Compound; System; Functional; Remark; Segregation energy relative to a substitutional site in bulk Al3Sc (negative = favorable segregation) [eV]
Mo substituting for Sc at the Σ5 (210)[001] symmetric tilt grain boundary in L1_2-Al3Sc; substituting on the most open Sc site, one solute atom per 1.12 nm²; r2SCAN; not checked against measurements; 0.25